{"formula": "AlGaP₂", "sg": "P2₁/m, No. 11", "case": "(001) surface, 6.4-Å-thick slab", "xc": "HSE06 hybrid DFT", "electron affinity [eV]": 2.92}
{"formula": "In₆Cu₃Co", "sg": "P3m1, No. 156", "case": "(112̄0) surface, 6.7-Å-thick slab", "xc": "DFT (PBEsol)", "work function [eV]": 4.41}
{"formula": "wurtz-stannite HgCu₂SiS₄", "xc": "r2SCAN meta-GGA", "energy of formation [eV/atom]": -0.50}
{"formula": "Sn₂Pb₅S₅Se₂", "sg": "Cm, No. 8", "case": "gallium substituting for lead (site 1 of 5), substituted fraction x = 1/15", "xc": "r2SCAN meta-GGA", "remark": "doubtful: the k-mesh, or the interpolation on it, may be too coarse", "mean distance from the doped site to its 6 nearest neighbours [Å]": 2.858}
{"formula": "Ag₄Sr₄TeS₃Br₄", "sg": "I4mm, No. 107", "xc": "r2SCAN meta-GGA", "hole mass (harmonic mean over directions) [m_e]": 0.782}
{"formula": "Zr₃HfSe₈", "sg": "R3̄m, No. 166", "case": "neutral native zirconium interstitial, 24-atom supercell, elemental reference states", "xc": "rVV10", "defect formation energy [eV]": -1.40}
{"formula": "Ti3NSe", "sg": "Cmcm", "case": "(110) surface, 12.2 Å film", "xc": "HSE06 hybrid DFT", "calculated band gap [eV]": 0.00}
{"formula": "CrI₃", "case": "free-standing 2D crystal", "xc": "HISS", "electron affinity [eV]": 4.46}
{"formula": "Al₃Co₂", "sg": "I4/mmm, No. 139", "case": "zinc substituting for cobalt, substituted fraction x = 1/10", "xc": "mBEEF", "density of states within about 0.4 eV of the Fermi level [states/eV per atom]": 0.249, "spin polarisation near the Fermi level [%]": 11.28, "net spin moment of the cell [μB]": 6.207, "largest spin moment on one atom [μB]": 0.943}
{"formula": "NiIr₆Ru", "sg": "P4/mmm, No. 123", "xc": "HSEsol", "density of states within about 0.4 eV of the Fermi level [states/eV per atom]": 0.751}
{"formula": "BaLaTi2O6", "sg": "P4/mmm", "case": "neutral O vacancy (site 2 of 3), 30-atom cell, from the pure elements", "xc": "r2SCAN meta-GGA", "defect formation energy [eV]": 5.94}
{"formula": "MoTi₄", "sg": "P2₁/m, No. 11", "case": "(010) surface, 8.7-Å-thick slab", "xc": "rev-vdW-DF2", "density of states within about 0.2 eV of the Fermi level [states/eV per atom]": 1.485}
{"formula": "Mg₆STe₅", "sg": "C2/m, No. 12", "xc": "r2SCAN meta-GGA", "bulk modulus [GPa]": 53}
{"formula": "HgCdMgTe₃", "sg": "Cm, No. 8", "case": "(010) surface, 4.6-Å-thick slab", "xc": "HSE06 hybrid DFT", "electron affinity [eV]": 3.20}
{"formula": "GaPt₂Sc₂", "case": "slab cut parallel to the (100) plane, approximately 8 Å thick, indexed in the ordered unit cell, with Sn on the outermost Ga sites", "xc": "optPBE-vdW", "work function [eV]": 4.41}
{"formula": "Pt₃Ni₃CoFe", "sg": "C2/m, No. 12", "xc": "rVV10", "density of states within about 0.4 eV of the Fermi level [states/eV per atom]": 1.199, "spin polarisation near the Fermi level [%]": -55.28, "largest spin moment on one atom [μB]": 2.958}